Within HSE06, the (100) face of tetragonal BaAgSn (P4/nmm) (4.9 Å thick) is found to have a work function Φ of 2.69 eV.

Within LDA, the (101) face of tetragonal Sr3Co2O4Cl2 (I4/mmm) (7.6 Å thick) is found to have a work function Φ of 4.23 eV.

The (100) face of orthorhombic CaRhBi (Pnma) (10.9 Å thick) was studied in HSE06 (remark: doubtful: this k-mesh is coarse for a metal), where its work function Φ equals 4.00 eV.

The (010) face of monoclinic Au6Ag5Ge (C2/m) (8.6 Å thick) was studied in HSE12s, where its work function Φ equals 4.29 eV.

Within r2SCAN+SOC, the (001) face of orthorhombic Hf2Zn3 (Cmcm) (8.4 Å thick) is found to have a work function Φ of 4.37 eV.

Within HSE06, the (010) face of monoclinic Ba2Au6AgZn (C2/m) (6.9 Å thick) is found to have a work function Φ of 3.81 eV.

Within r2SCAN+SOC, the (110) face of tetragonal Rh4PtGa5 (P4/mmm) (4.1 Å thick) is found to have a work function Φ of 4.82 eV.

Within PBEsol, the (11-20) face of trigonal Zr2O (P-3m1) (4.9 Å thick) is found to have a work function Φ of 3.14 eV.

The (11-20) surface of ZrTiPt2Si2 (R3m) (6.3 Å film) was studied in r2SCAN, where its work function Φ equals 4.01 eV.

Within r2SCAN, the (100) surface of BaIrGe (P4/nmm) (10.5 Å film) is found to have a work function Φ of 2.50 eV.

The (111) surface of Ti3Ga (Pm-3m) (13.7 Å film) was studied in WC, where its work function Φ equals 3.99 eV.

Within HSE03, a thin (110)-oriented layer of Sc4Ru3Si (~9 Å thick, indexed on the ordered crystal's axes, outermost Ru replaced by Ni) is found to have a work function Φ of 3.87 eV.

Within r2SCAN, the (110) face of tetragonal Fe8Zn (I4/mmm) (11.9 Å thick) is found to have a work function Φ of 4.77 eV.

Within r2SCAN, the (010) face of monoclinic Ca2O2Cl3 (C2/m) (6.0 Å thick) is found to have a work function Φ of 6.04 eV.

Within r2SCAN+SOC, the (010) face of orthorhombic Ta2Rh3 (Fdd2) (9.8 Å thick) is found to have a work function Φ of 4.55 eV.

Within N12-SX, a thin (100)-oriented layer of Zr2AlSi2 (~8 Å thick, indexed on the ordered crystal's axes, outermost Al replaced by In) is found to have a work function Φ of 4.07 eV.

The (100) face of tetragonal Zr2Rh2Au (P4/mbm) (11.0 Å thick) was studied in optB86b-vdW (remark: doubtful: the cells may differ in a second way, such as a distortion that only some of them made, so their differences needn't come from the stated change), where its work function Φ equals 3.96 eV.

Within r2SCAN, the (10-11) face of rhombohedral AuAg4 (R-3m) (4.9 Å thick) is found to have a work function Φ of 4.47 eV.

The (100) face of orthorhombic TiVGe (Pnma) (13.2 Å thick) was studied in r2SCAN (remark: doubtful: the cells may be in different spin or electronic states, so their differences needn't come from the stated change), where its work function Φ equals 3.21 eV.

The (100) surface of Au4InSnSb2 (I4/mmm) (14.1 Å film) was studied in HSE06, where its work function Φ equals 4.46 eV.

The (100) face of tetragonal LaYBC2 (I4mm) (9.4 Å thick) was studied in r2SCAN (remark: doubtful: the cell's symmetry or starting geometry may have kept it from a lower structure), where its work function Φ equals 3.67 eV.

The (001) face of monoclinic V4Rh (C2/m) (13.1 Å thick) was studied in HSE06, where its work function Φ equals 3.89 eV.

Within r2SCAN+SOC, the (100) surface of PdAu4In (C2/m) (13.0 Å film) is found to have a work function Φ of 4.86 eV.

A thin (110)-oriented layer of TbPd2Sn (thickness ≈ 10 Å, Pb substituted for the outermost Sn) was studied in PBEsol, where its work function Φ equals 3.36 eV.